Calculated properties

## SiO2 (Ibam), cadmium substitutional on silicon (site 2 of 2), 16.7% Cd
DD-r2SCANH results
total spin magnetic moment of the cell: 2 Bohr magnetons
highest spin magnetic moment among all atomic sites: 0.743 Bohr magnetons

## NaAcFeH6 (P3m1), neutral Ac vacancy, 54-atom cell
MS0 results
total spin magnetic moment of the cell: 3 Bohr magnetons
highest spin magnetic moment among all atomic sites: 1.022 Bohr magnetons